Calculated properties

| Crystal | Symmetry | Case | Method | Remark | Result |
|---|---|---|---|---|---|
| bare copper(111) | - | MoO2Cl2 adsorbed on a full inhibitor layer of butanethiol (bound by BuSH → C4H9S* + ½ H2; 6.1 per nm²), less one molecule per cell,, supercell area 1.48 nm², p_gas = 10 Pa | transition-state theory on r2SCAN+rVV10 | not checked against measurements; the inhibitors move aside, over an unknown barrier; with estimated vibrations | base-10 logarithm of the equilibrium fractional coverage of the intact adsorbate at 400 °C, without reactions -3.8 |
| the aqueous cleavage of the Si-C bond of Si(OH)3-CH2SiH3 (a cluster model of SiC or SiCO) by F⁻ | - | 1 further explicit water, etchant at 1 mol/L, associative path | PBE0-D3(BJ)/SMD//B3LYP-D4 | this method missed its lab check; the change with temperature is unreliable; B3LYP-D4 and ωB97M-V disagree, so the saddle may be misplaced; with so few waters the separated reactants lie too high, so the etchant seems too reactive | per-bond log10 TST rate (rate in s⁻¹) for 1 M etchant at T = 80 °C -3.0 |
| gas-phase dissociative ionization e⁻ + HfCpF2 → HfF2⁺ + Cp + 2 e⁻ | - | - | PBE0-D3(BJ)//ωB97X-D3(BJ) | not checked against measurements | thermodynamic threshold (T = 0 K) 11.96 eV |
| gas-phase dissociation EtOH → CH2CH2OH + H | - | parent molecule: ethanol | B2GP-PLYP-D3(BJ)//ωB97X-D3(BJ) | not checked against measurements | bond dissociation energy (BDE) at 0 K 4.24 eV |
| Ce-alloyed polar Pca2₁ Hf₀.₅Zr₀.₅O₂ with Ce on 6.25% of cation sites | - | (001)-oriented film, ε = -3% (biaxial), one Hf₁₅Zr₁₅Ce₂O₆₄ special quasirandom structure, monodomain, x1 along the long cell axis, x3 along P referenced to fluorite | DFT-PBEsol | not checked against measurements | piezoelectric coefficient e31 -0.53 C/m²; piezoelectric coefficient e32 -1.74 C/m²; piezoelectric coefficient e15 0.09 C/m²; piezoelectric coefficient e24 0.94 C/m² |
| the aqueous cleavage of the Si-O bond of Si(CH3)3-OSiH3 (a cluster model of a low-k organosilicate) by OH⁻ with N(CH3)4⁺ | - | 3 further explicit waters, etchant at 1 mol/L, its parts already together, associative path | PBE0-D3(BJ)/SMD//B3LYP-D4 | this method missed its lab check; the change with temperature is unreliable | log10 of the reaction rate per bond in 1/s from the Eyring equation at 80 °C with the preassociated etchant complex at 1 M 0.3 |
| aqueous oxidation of the Si-B bond of SiH2(OH)-BH3⁻ (a cluster model of boron-doped silicon) by HO2⁻ | - | etchant conc. 1 M, single-step oxidation, 3 added explicit H₂O | DLPNO-CCSD(T)/CBS//B3LYP-D4 plus ωB97M-V/SMD solvation | this method missed its lab check; continuum solvation is poor at so high a charge | G(reactant complex) − G(separated reactants) at 25 °C 17.5 kJ mol⁻¹; Gibbs energy of the transition state relative to the separated reactants (Si-O forms, B-O forms, Si-B breaks, O-O breaks and H transfer, 25 °C) 76.1 kJ/mol; Gibbs free energy of the product complex relative to the separated reactants at 25 °C -481.6 kJ mol⁻¹ |
| gaseous Mo(EtCp)2H2⁻ | - | doublet, anion of: bis(ethylcyclopentadienyl)dihydridomolybdenum | ωB97X-D3(BJ) | the ion is at best metastable | Hirshfeld charge on Mo 0.33 e; Hirshfeld charge on each ethylcyclopentadienyl ligand -0.51 e; Hirshfeld charge per terminal H on the central Mo atom -0.15 e; Hirshfeld Nα − Nβ for the Mo atom 0.67; lowest Hirshfeld spin population on one ethylcyclopentadienyl ligand 0.13; highest Hirshfeld spin population on one ethylcyclopentadienyl ligand 0.20 |
| bare Ru(0001) | - | reaction AlMe3 → C3H8Al* + H* (by C-H scission; AlMe3 = trimethylaluminium), 1.01 nm² cell, gas at 10 Pa | transition-state theory on rev-vdW-DF2//r2SCAN+rVV10 | this method missed its lab check on sticking probabilities; a lower path may exist; other bonds change too; with estimated vibrations | log10(net TOF / s⁻¹) at 150 °C, without competing reactions 4.5; log10(net TOF / s⁻¹) at 250 °C, without competing reactions 4.4; log10(net TOF / s⁻¹) at 350 °C, without competing reactions 4.4; log10(net TOF / s⁻¹) at 450 °C, without competing reactions 4.4 |
| isolated neutral In–La diatomic system | - | lowest-lying state found, unrestricted orbitals | scalar-relativistic ωB97M-V | unlike r2SCAN's | net number of unpaired electrons at 0.6 Å 4; net number of unpaired electrons at 2.4 Å 0.00 |
| α-cristobalite SiO₂(101) with a surface NH₂ density of 4.9 nm⁻² | - | Cl atom (in Cl3Hf; bonded to Hf; one of 3 alike) of the adsorbed product of the step N-H* + HfCl4 → N-HfCl3* + HCl, 0.61 nm⁻² coverage | PBEsol ΔSCF on r2SCAN+rVV10 geometries | not checked against measurements; one of several forms of this termination; the surface is metastable, as it has a lower form; the product may have lower forms | ΔEB(Cl 2p3/2) relative to Hf-bonded Cl in HfCl₄ gas -3.64 eV |
| SiCl₂SiCl₃ adsorbate on Si-terminated CoSi₂(111) bearing 2.7 Co atoms nm⁻² | - | supercell area of 1.12 nm² | optB88-vdW//rev-vdW-DF2 | the same calculation in rev-vdW-DF2 missed its lab check on clean surfaces; an adsorbate has partly split | formation energy E_f with respect to gaseous HCl, SiH₄ and H₂ -6.55 eV; change in adsorption energy relative to the clean surface (positive = weaker binding) -1.16 eV |
| CO adsorbed on Si(111) with monolayer CH₃ termination of the top Si atoms | - | undissociated, 0.87 molecules/nm² | RPBE-D3//r2SCAN+rVV10 | not checked against measurements | adsorption energy E_ads (negative = exothermic) -0.10 eV |
| Si•(O₂Si) dangling bond near the Si(110)/SiO₂ boundary | - | 1.4 Å into the amorphous SiO2 from interface 1, total charge 0, reaction: Si-H + H′2 → Si-H′ + HH′ | r2SCAN + transition-state theory with a kT/h prefactor | one path at one site in one model; the same calculation in HSE06 missed its lab check | log10 kf (kf in s⁻¹, ZPE-corrected) at 125 °C -10.9; log10 kf (kf in s⁻¹, ZPE-corrected) at 400 °C -0.9; log10 kr (s⁻¹, ZPE-corrected, T = 125 °C) -17.2; log10 kr (s⁻¹, ZPE-corrected, T = 400 °C) -4.7 |
| Al(N(CH₃)₂)I2 adsorbed on Al/Sc-terminated Al₃Sc(111) | - | - | r2SCAN+rVV10//rev-vdW-DF2 | the same calculation in rev-vdW-DF2 missed its lab check | E_ads (negative if bound) -2.40 eV; ΔEf (vs. Al(s), CH₄(g), NH₃(g), HI(g), H₂(g)) -2.57 eV |
| cubic elemental rhodium | #225 | stretched along [110], otherwise unconstrained | DFT-r2SCAN | - | interatomic distance for the most elongated Rh–Rh neighbor pair under 10% tensile strain 2.956 Å; interatomic distance for the most elongated Rh–Rh neighbor pair under 11.2% tensile strain 2.989 Å; interatomic distance for the most elongated Rh–Rh neighbor pair under 12.5% tensile strain 3.023 Å |
| orthorhombic CaAuSn | #44 | r²SCAN geometry, a < b < c setting | LAK + Boltzmann transport with a constant relaxation time | the same calculation in r2SCAN missed its lab check on Hall coefficients for a constant mean free path; a component's sign depends on the scattering that is assumed; so anisotropic that a polycrystal's value can lie far from the mean | ordinary RH at 295 K (H ∥ a, low-field limit, negative if electron-like) 4.10 ×10⁻¹⁰ m³/C; ordinary Hall coefficient R0 at 295 K in a weak field parallel to b (negative for electron-like carriers) 36.3 ×10⁻¹⁰ m³/C; RH (ordinary, B → 0, B ∥ c, T = 295 K, negative if electron-like) 2.05 ×10⁻¹⁰ m³/C; low-field ordinary Hall constant at 295 K, averaged over field directions (positive if hole-like) 14.2 ×10⁻¹⁰ m³/C |
| (0001)-oriented β-Si₃N₄ with surface concentrations of 6.0 × 10¹⁴ NH₂/cm² and 6.0 × 10¹⁴ NH/cm² | - | C atom (in C4H10Al; bonded to 2 H, C and Al; one of 2 alike) of the adsorbed product of the step N-H* + AlEt3 → N-AlEt2* + C2H6, 0.67 nm⁻² coverage | PBEsol ΔSCF on r2SCAN+rVV10 geometries | not checked against measurements; the product may have lower forms | C 1s binding energy minus that of C with bonds to 2 H, C and Al in triethylaluminium vapour -2.53 eV |
| amorphous In-Zn oxide (In:Zn = 5:1) | - | In atom (bonded to 5 O; to 6 O without the defect; 2.49 Å from the defect) at an O vacancy holding one H (charge +1; as H on metal; the missing O was bonded to 3 In; nearest metals In at 2.1 Å, In at 2.3 Å, In at 2.5 Å, In at 3.1 Å and In at 3.2 Å) | HSE06 on r2SCAN geometries | such values missed their lab check, which had only other elements; a learned potential made the glass; the sign means little, as η is near 1 | ¹¹⁵In NQCC (C_Q) -252 MHz |
| monoclinic hafnium(IV) oxide | #14 | N–H complex (N_O–Hᵢ), O site with 3 Hf ligands, mean bond length 2.08 Å, net spin moment 1 μB when the charge is +1 and 0 μB when it is 0 | DFT-r2SCAN | one charge is never the lowest (negative U); the host also self-traps holes; from an extrapolated curve; such barriers missed their lab check, and real ones can be far lower | hole capture barrier Eb (classical, CCD, initial charge state q = 0) 0.05 eV; non-radiative hole-capture barrier by Marcus theory, starting from charge state 0 0.07 eV |
| hexagonal Laves phase MgIr₂ | - | r2SCAN-relaxed structure | HSE06 + Boltzmann transport with a constant mean free path | not checked against measurements | Δρ⊥/ρ0 (orbital, averaged over three axes, Bλ = 100 T·nm) 2.2 %; Δρ⊥/ρ0 (orbital, averaged over three axes, Bλ = 1000 T·nm) 44 %; ordinary (orbital) longitudinal magnetoresistance averaged over three axes at a field–mean-free-path product of 100 T nm 1.0 %; ordinary (orbital) longitudinal magnetoresistance averaged over three axes at a field–mean-free-path product of 1000 T nm 15 % |
| amorphous WO₃ with an OH density of 4.1 nm⁻², as a model of native W oxide | - | reaction Hf(NMe2)4 → HfC8H24N4(H2)* (in which the surface's O-H bond parts, with what it took from the surface in brackets; Hf(NMe2)4 = tetrakis(dimethylamido)hafnium) at a full inhibitor layer of trimethoxy(propyl)silane (bound by Si(nPr)(OMe)3 + H* → SiC5H13O2* + CH4O; 2.0 per nm²), less one molecule per cell,, supercell area 1.46 nm², p_gas = 10 Pa | transition-state theory on rev-vdW-DF2//r2SCAN+rVV10 | not checked against measurements; from a constrained structure, not a true saddle; one patch of a glass that a learned potential made; the final products' energy is unknown; with estimated vibrations | log10(net TOF / s⁻¹) at 150 °C, without competing reactions -43.4; log10(net TOF / s⁻¹) at 250 °C, without competing reactions -36.2; log10(net TOF / s⁻¹) at 350 °C, without competing reactions -31.3 |
| polar o-HfO₂ co-doped on the cation sublattice with La (6.25%) and Nb (6.25%) | - | fully relaxed Hf₂₈La₂Nb₂O₆₄ supercell, one special quasi-random structure | DFT-r2SCAN | - | mean static dielectric constant at fixed strain 24.3; ε11^S (static, a = long axis) 21.1; clamped static relative permittivity along b 26.9; κ along the polar axis c (static, fixed strain) 25.0 |
| an O vacancy with added 2 H near the interface of amorphous SiO2 on amorphous InGaZnO4 (model 2) | - | 6.6 Å into the amorphous InGaZnO4 from interface 1 | DFT-HSE06 | one site in one model; the passivant doesn't stay bonded at the defect; includes a wider rearrangement of the stack; an unsure charge correction; not checked against measurements | total binding energy with respect to 2 isolated H atoms (positive = stable), Fermi level at the a-InGaZnO₄ conduction band edge 8.00 eV |